Simulation summary

[LAK on r²SCAN geometries] amorphous indium gallium zinc oxide with an atomic ratio of In:Ga:Zn = 4:1:1, O atom (bonded to 4 In; 2.74 Å from the defect) at an O vacancy (charge 0; the missing O was bonded to 4 In; nearest metals In at 1.6 Å, In at 2.0 Å, In at 2.2 Å, In at 2.6 Å and Ga at 3.7 Å) (remark: such values missed their lab check; a learned potential made the glass; it may ionize in a larger cell; the sign means little, as η is near 1): nuclear quadrupole coupling constant C_Q of ¹⁷O = 3.16 MHz
[HSE06 on r²SCAN geometries] low-density a-InGaZnO4 model with ρ = 5.24 g·cm⁻³, O atom (bonded to 3 In and 1 Ga; 3.19 Å from the defect) at an O vacancy (charge 0; the missing O was bonded to 1 In, 1 Ga and 1 Zn; nearest metals Zn at 1.6 Å, Ga at 1.8 Å, In at 2.5 Å, Zn at 2.6 Å and In at 3.1 Å) (remark: such values missed their lab check; a learned potential made the glass): nuclear quadrupole coupling constant C_Q of ¹⁷O = -4.02 MHz
[HSE06 on r²SCAN geometries] amorphous In-Ga-Zn oxide (In:Ga:Zn = 2:2:1), O atom (bonded to 2 In and 1 Ga; 3.39 Å from the defect) at interstitial H (charge +1; as a hydroxyl; nearest metals Zn at 2.3 Å, In at 2.5 Å, Zn at 2.6 Å, In at 2.6 Å and In at 2.8 Å) (remark: such values missed their lab check; a learned potential made the glass): nuclear quadrupole coupling constant C_Q of ¹⁷O = 5.40 MHz
[LAK on r²SCAN geometries] amorphous indium gallium zinc oxide with an atomic ratio of In:Ga:Zn = 2:1:2, O atom (bonded to 2 In and 2 Ga; 2.72 Å from the defect) at an O vacancy holding one H (charge -1; as H on metal; the missing O was bonded to 1 In, 1 Ga and 2 Zn; nearest metals Ga at 1.5 Å, In at 1.9 Å, Zn at 2.2 Å, In at 3.0 Å and In at 3.6 Å) (remark: such values missed their lab check; a learned potential made the glass; metals trap two of the electrons, and in HSE06 such forms are almost never as stable as charge +1): nuclear quadrupole coupling constant C_Q of ¹⁷O = -2.66 MHz
[HSE06 on r²SCAN geometries] amorphous ternary oxide containing indium and gallium in a mole ratio of 3 to 1, O atom (bonded to 3 In and 1 Ga at 1.91 to 2.33 Å), defect-free, quenched sample 2 (remark: such values missed their lab check; a learned potential made the glass; the sign means little, as η is near 1): nuclear quadrupole coupling constant C_Q of ¹⁷O = 1.93 MHz
[r2SCAN meta-GGA] amorphous indium gallium zinc oxide with an atomic ratio of In:Ga:Zn = 1:1:4, O atom (bonded to 1 In and 3 Zn; 3.58 Å from the defect) at an O vacancy (charge +2; the missing O was bonded to 1 In and 3 Zn; nearest metals In at 1.6 Å, Zn at 2.5 Å, Zn at 2.5 Å, Zn at 2.7 Å and Ga at 3.0 Å) (remark: such values missed their lab check; a learned potential made the glass): nuclear quadrupole coupling constant C_Q of ¹⁷O = -2.90 MHz, EFG tensor asymmetry = 0.45
[r²SCAN with semicore states] amorphous In-Ga-Zn oxide (In:Ga:Zn = 1:3:2), O atom (bonded to 2 Ga and 1 Zn at 1.84 to 2.01 Å) (the higher in coupling of 2 such), defect-free, quenched sample 2 (remark: such values missed their lab check; a learned potential made the glass): nuclear quadrupole coupling constant C_Q of ¹⁷O = 5.04 MHz
[HSE06 on r²SCAN geometries] amorphous indium gallium zinc oxide with an atomic ratio of In:Ga:Zn = 10:1:1, O atom (bonded to 3 In and 1 Zn; 3.69 Å from the defect) at interstitial H (charge +1; as a hydroxyl; nearest metals Zn at 2.2 Å, In at 2.6 Å, In at 2.7 Å, In at 2.8 Å and In at 2.9 Å) (remark: such values missed their lab check; a learned potential made the glass; the sign means little, as η is near 1): nuclear quadrupole coupling constant C_Q of ¹⁷O = 3.19 MHz
[LAK on r²SCAN geometries] amorphous ternary oxide containing indium and gallium in a mole ratio of 1 to 1, O atom (neighbours Ga at 1.81 Å (which has 4 O), In at 2.06 Å (6 O), In at 2.30 Å (6 O); 2.9 Å from the defect) at an O vacancy (charge 0; the missing O was bonded to 1 In and 2 Ga; nearest metals Ga at 1.6 Å, In at 2.2 Å, Ga at 3.1 Å, Ga at 3.7 Å and In at 3.8 Å) (remark: such values missed their lab check; a learned potential made the glass): nuclear quadrupole coupling constant C_Q of ¹⁷O = 5.30 MHz, EFG tensor asymmetry = 0.63
[LAK on r²SCAN geometries] amorphous Ga-Zn oxide (Ga:Zn = 1:5), O atom (bonded to 4 Zn; 3.24 Å from the defect) at interstitial H (charge -1; as a hydroxyl; nearest metals Zn at 2.3 Å, Zn at 2.4 Å, Ga at 2.5 Å, Zn at 2.5 Å and Zn at 2.6 Å) (remark: such values missed their lab check; a learned potential made the glass; it may ionize in a larger cell; metals trap two of the electrons, and in HSE06 such forms are almost never as stable as charge +1; includes a lasting rearrangement of the glass; the sign means little, as η is near 1): nuclear quadrupole coupling constant C_Q of ¹⁷O = -1.74 MHz
[r2SCAN meta-GGA] amorphous indium gallium zinc oxide with an atomic ratio of In:Ga:Zn = 5:1:6, O atom (bonded to 1 In and 3 Zn; 3.56 Å from the defect) at an O vacancy holding two H (charge 0; as two H on metals; the missing O was bonded to 2 In and 1 Ga; nearest metals Ga at 1.8 Å, In at 2.1 Å, Zn at 3.0 Å, In at 3.2 Å and Zn at 3.4 Å) (remark: such values missed their lab check; a learned potential made the glass; includes a lasting rearrangement of the glass): nuclear quadrupole coupling constant C_Q of ¹⁷O = 1.72 MHz, EFG tensor asymmetry = 0.82
[r2SCAN meta-GGA] amorphous indium gallium zinc oxide with an atomic ratio of In:Ga:Zn = 2:1:1, O atom (bonded to 2 Ga and 2 Zn; 2.69 Å from the defect) at an O vacancy (charge 0; the missing O was bonded to 1 In and 2 Ga; nearest metals In at 1.5 Å, Ga at 1.7 Å, Ga at 2.8 Å, Zn at 3.2 Å and Zn at 3.3 Å) (remark: such values missed their lab check; a learned potential made the glass): nuclear quadrupole coupling constant C_Q of ¹⁷O = -4.16 MHz, EFG tensor asymmetry = 0.34